{"compound": "polar orthorhombic HfO₂ (space group 29) with cation-site Sr at 6.25% and compensating O vacancies on 3.12% of the O sublattice", "system": "(001) film, equibiaxial strain 0%, one SQS realization, cell contents Hf₃₀Sr₂O₆₂", "method": "r²SCAN+rVV10", "remark": "not checked against measurements", "lattice constant a [Å]": 5.258, "lattice constant b [Å]": 5.021, "lattice constant c [Å]": 5.094}
{"compound": "HfF₄ in amorphous form", "system": "reaction Hf(HCOO)2* + 2 F* → Hf vacancy + HfF2(HCOO)2(g) at a top Hf atom (originally bonded to 6 F), 1.39 nm² surface cell", "method": "rev-vdW-DF2//r²SCAN+rVV10", "remark": "not checked against measurements; one site of one small amorphous model", "desorption energy of the etch product [eV]": 2.89}
{"compound": "orthorhombic Pca2₁ ZrO₂", "system": "(011) epitaxial film, in-plane biaxial strain +1%", "method": "r²SCAN+rVV10", "remark": "not checked against measurements", "mean static permittivity (at fixed strain)": 26.0, "static permittivity normal to the film (at fixed strain)": 27.7, "mean optical permittivity": 5.06, "static permittivity along the long axis a (at fixed strain)": 22.1, "static permittivity along b (at fixed strain)": 27.9, "static permittivity along the polar axis c (at fixed strain)": 28.1}
{"compound": "bare Mo(110)", "system": "surface Mo atom (bonded to 10 Mo, and to N of the adsorbate; 0.2 Å above the adsorbate-free surface's top heavy atom; one of 3 alike) beside intact adsorbed HfCp(NMe2)3, coverage 0.89 per nm²", "method": "RPBE ΔSCF on r²SCAN+rVV10 geometries", "remark": "its lab check passed, but had no case like this", "core-level Mo 3d5/2 binding energy (from the Fermi level, calibrated to one measured line) [eV]": 227.84, "core-level Mo 3d5/2 binding-energy shift (relative to the substrate's own line) [eV]": -0.06}